First-principles data

r2SCAN+rVV10 run on 1T'-molybdenum ditelluride, evaluated at temperature T = 600 K finished: cubic forces at classical thermal displacements percent of harmonic = 22, four phonon percent of heat carrying phonons scattering = 5, tunnelling percent of conductivity = 2
r2SCAN+rVV10 run on AgCuCdSiTe4 [No. 82] finished: isochoric specific heat at 298 K = 0.231 J/(g K)